* an O vacancy near the interface of amorphous Al2O3 on monolayer WSe2, 5.8 Å into the amorphous Al2O3 from interface 1, at a site bonded to 4 Al: TASK (remark: one site in one model; one charge is only metastable; an unsure charge correction; a lower structure may be missing; the same calculation in HSE06 missed its lab check) thermodynamic charge transition level ε(+2/+1) relative to the valence band maximum of monolayer WSe2 2.75 eV, thermodynamic charge transition level ε(+2/0) relative to the valence band maximum of monolayer WSe2 1.96 eV
* tungsten vacancy close to the h-BN/ML-WSe2 interface, in monolayer WSe2, 3.2 Å from interface 2, coordinated by 6 Se: TASK (remark: one site in one model; one charge is only metastable; includes a wider rearrangement of the stack; not converged with the cell's size; the same calculation in HSE06 missed its lab check) thermodynamic charge transition level ε(+1/0) relative to the valence band maximum of monolayer WSe2 -0.38 eV